Calculated properties

free pair of neutral boron and titanium atoms, lowest-energy state found, with respect to the isolated atoms by scalar-relativistic MP2 (remark: not checked against measurements) → pair interaction energy at an interatomic distance of 0.8 Å 56.55 eV, pair interaction energy at an interatomic distance of 0.9 Å 32.24 eV, pair interaction energy at an interatomic distance of 1.1 Å 10.14 eV, pair interaction energy at an interatomic distance of 1.2 Å 5.240 eV, pair interaction energy at an interatomic distance of 1.3 Å 2.250 eV, pair interaction energy at an interatomic distance of 1.4 Å 0.734 eV
otherwise H-saturated Ge(110) surface, band of the Ge-H stretch of GeH bonded to three Ge (2 modes per cell) at the reacting site before the step SiH3* → SiH* + H2(g) (at two bonded surface atoms (Ge-SiH3 and Ge-H)), 1.4 nm² supercell by GGA-PBEsol → mean length of the bonds involved in the stretch 1.551 Å
otherwise H-passivated Ge(001)-2×1 surface, reaction Cl* + H* → HCl(g) (recombinative desorption) at the two atoms of one dimer (Ge-Cl and Sn-H), surface cell area 2.56 nm² by r²SCAN+rVV10 (remark: this method missed its lab check on barriers) → forward reaction barrier, E_a,fwd 1.54 eV, backward barrier from the adsorbed products 0.11 eV, overall barrier height, largest energy difference between any state and a later, higher one, counting desorption 1.73 eV
surface reaction CCCC_ads → CCC_ads + C_ads at the Ni/Si-terminated (111) surface of NiSi by optB88-vdW//rev-vdW-DF2 (remark: not checked against measurements; the surface itself rearranges) → ΔE_rxn (species adsorbed separately) -0.04 eV
Mo at the Σ7 (213̄0)[0001] symmetric tilt grain boundary in hcp Ru, substitutional at Ru site, 3.28 solute atoms/nm² by LAK + Landauer transport (remark: the same calculation in r2SCAN missed its lab check on pure metals' clean boundaries; may not be converged) → segregation-induced change in GB specific resistance 0.114 fΩ m², RA product 0.692 fΩ m², average electron reflection coefficient 50.4 %, Landauer conductance per unit area 0.7275 ×10¹⁵ S/m²
theta-Al2O3 (C2/m), Hf on Al's site, in its lowest form at each charge by r2SCAN meta-GGA (remark: not checked against measurements) → Ω_rel at q = 0 11.8 Å^3
dinickel silicide (No. 62), Fᵢ by RPBE (remark: not checked against measurements) → E_f − E_f,min for F sites, Ni-rich limit bounded by zero native defect formation energy 1.48 eV, E_f − E_f,min for F sites, Si-rich limit bounded by zero native defect formation energy 1.80 eV, formation energy relative to the most stable F site, at the midpoint of the chemical potential range 1.29 eV
gaseous methylhydrazine (MeNHNH2), N atom (bonded to 2 H and N), gas phase, single molecule by HSE06 ΔSCF on r²SCAN+rVV10 geometries → N 1s binding energy (referenced to the vacuum level, calibrated to one measured line) 405.72 eV, ΔE_B(N 1s) relative to N bound to 3 H in NH₃(g) 0.20 eV
the gas-phase dissociation SiBr(NMe2)2⁺ → SiBr(NMe2)⁺ + NMe2 by ωB97M-V//ωB97X-D3(BJ) (remark: not checked against measurements) → E_diss at 0 K 4.66 eV
zirconium trialuminide (No. 139), disorder due to antisite defects, Strukturbericht D023, LRO S = 0.74 vs. 1 for complete order and 0 for random site occupancy, directional average without thermal displacements by PBEsol + Kubo-Greenwood (remark: not checked against measurements) → residual resistivity ρ_0 147 micro-ohm cm
OH-terminated α-cristobalite SiO₂(101) with 4.9 single Si-OH groups per nm², band of the O-H stretch of weakly hydrogen-bonded OH bonded to Ga and Si (one mode per cell) at the reacting site after the step O-H* + GaMe3 → O-GaMe2* + CH4, 1.6 nm² supercell by GGA-PBEsol (remark: not checked against measurements; the product may have lower forms) → out-of-plane IR intensity per cell 7.8 km/mol
amorphous InGaZnO_x (In/Ga/Zn molar ratio 1/3/6), O atom (bonded to 1 Ga and 3 Zn at 1.89 to 2.16 Å), defect-free, melt-quenched sample 1 by HSE06 on r²SCAN geometries (remark: such values missed their lab check; a learned potential made the glass) → C_Q (e²qQ/h) of ¹⁷O -2.08 MHz
zinc-blende GaAs (F-43m), N on As's site next to a vacancy of Ga, charge -1, spin 1, about Cs symmetry by HSE06 hybrid DFT → N↑ − N↓ summed over all As atoms 1.70 electrons, N↑ − N↓ summed over all Ga atoms 0.29 electrons, N↑ − N↓ summed over all N atoms 0.01 electrons
Si(100)-(2×1) with every dimer capped by one NH₂ and one H, the NH₂ groups aligned on one side of the row, surface N atom (bonded to 2 H and Si, and to Mg of the adsorbate; level with the adsorbate-free surface's top heavy atom; one of 2 alike) beside intact adsorbed MgCp2, coverage 0.85 × 10¹⁴ cm⁻² by r²SCAN on r²SCAN+rVV10 geometries (remark: partly dissociated, with a bond stretched by over 18%) → ground-state partial charge on N from Bader analysis -1.70 e, Bader charge on N in the core-hole state, including the charge of the hole -1.48 e
a free-standing (001) film of 6 cation layers cut from polar orthorhombic (Pca21) Hf0.5Zr0.5O2, polar axis c, Hf and Zr in alternate planes, with 1 × (O added as a peroxide) on each face per 26 Å² cell, faces named by its polarization as cut by one-shot HSE06 on r²SCAN+rVV10 orbitals and geometries (remark: not checked against measurements; the film left that phase as it relaxed, and what it became depends on the search) → surface excess energy per unit area relative to the parent crystal and gaseous O₂ at 0 K, averaged over both sides 1.500 J m⁻², ΔE vs. bulk m-phase (P21/c) and free O₂ at 0 K 479.4 meV per cation
amorphous In-Ga-Zn oxide (In:Ga:Zn = 10:1:1), In atom (bonded to 5 O; 3.61 Å from the defect) at an O vacancy holding one H (charge +1; as H on metal; the missing O was bonded to 2 In, 1 Ga and 1 Zn; nearest metals In at 2.1 Å, Zn at 2.2 Å, In at 2.2 Å, Ga at 2.4 Å and In at 3.6 Å) by LAK on r²SCAN geometries (remark: such values missed their lab check, which had only other elements; a learned potential made the glass; the sign means little, as η is near 1) → ¹¹⁵In quadrupolar coupling constant C_Q -176 MHz
gas-phase ion-pair formation e⁻ + GaCl2(SMe) → GaCl(SMe)⁺ + Cl⁻ + e⁻ by CCSD(T)//ωB97X-D3(BJ) (remark: not checked against measurements) → thermodynamic threshold energy at 0 K 8.12 eV
oxygen vacancy near the a-HfO₂/a-InGa₃Zn₂O₈ interface, 1.7 Å into the amorphous InGa3Zn2O8 from interface 2, total charge +2, reaction: H in the O vacancy + H on a nearby anion → the vacancy + H2 by HISS (remark: one path at one site in one model; not checked against measurements) → forward activation energy 0.62 eV, reverse energy barrier 0.69 eV, reaction energy ΔE_r (E_FS − E_IS) -0.06 eV
hydrogenated silicon nitride glass (SiN:H, H atomic fraction 20%) represented by Si₄₄N₆₂H₂₆, one HF molecule, in the ring of 7 Si and 7 N atoms forming one cell's bottleneck, centred 0.88 Å from the nearest atom of the undisturbed network, closest approach 1.09 Å (H to H) by r²SCAN on r²SCAN+rVV10 geometries (remark: not checked against measurements; the glass is a bond-switching model; for the intact gas, which may also react with the glass) → activation energy for permeation, from the gas phase to the top of the easiest path through the glass 2.35 eV, diffusion barrier (highest point on the lowest-barrier path through the glass, relative to the lowest-energy site) 3.12 eV
Pt5AgSi (P4/mmm) by HSE06 hybrid DFT (remark: not checked against measurements) → areal ballistic conductance for transport normal to the (001) plane 0.840 ×10¹⁵ S/m², areal ballistic conductance for transport normal to the (100) plane 0.833 ×10¹⁵ S/m², areal ballistic conductance for transport normal to the (110) plane 0.832 ×10¹⁵ S/m², areal ballistic conductance for transport normal to the (101) plane 0.868 ×10¹⁵ S/m², areal ballistic conductance for transport normal to the (111) plane 0.834 ×10¹⁵ S/m², ballistic conductance per area, mean over all planes 0.854 ×10¹⁵ S/m²
one-layer-thick 2D MoS₂, one impact of a neutral 5 eV Cl atom, incident along the normal, aimed at a point 0.1 Å from the highest Mo atom, on a line that passes 1.77 Å from S at the top and 1.80 Å from S at the top, slab at 0 K, depths below the host's highest atom, negative above it by r²SCAN molecular dynamics (remark: one trajectory, not a mean) → total kinetic energy of the slab atoms after 1.3 fs 0.00 eV, total kinetic energy of the slab atoms after 13 fs 0.00 eV, total kinetic energy of the slab atoms after 24.8 fs 0.01 eV, total kinetic energy of the slab atoms after 40.9 fs 0.26 eV, total kinetic energy of the slab atoms after 47.2 fs 0.63 eV, total kinetic energy of the slab atoms after 75.6 fs 1.09 eV
rearranged form of bare C54-TiSi2(001), after adsorbing 15.3 Cl per nm², reaction 1/2 Cl2(g) → Cl(surface), 1.57 nm² cell by rev-vdW-DF2//r²SCAN+rVV10 (remark: not checked against measurements; a rebuilt layer, which a real surface needn't reach) → integral reaction energy at this coverage, averaged from zero coverage -1.94 eV, incremental reaction energy, averaged from 11.5 per nm² up to this coverage -1.55 eV
solid ZnO (P63mc), etch reaction ZnO(s) + 2 iPrOH(g) → Zn(OiPr)2(g) + H2O(g) by HSE06-D3(BJ)//r²SCAN+rVV10 (remark: only r2SCAN+rVV10 has a lab check's verdict) → net reaction energy per atom removed 2.06 eV
electron-impact cracking of MoOClBr gas to MoOCl⁺ + Br + 2e⁻ by B2GP-PLYP-D3(BJ)//ωB97X-D3(BJ) (remark: not checked against measurements) → thermodynamic threshold energy at 0 K 12.09 eV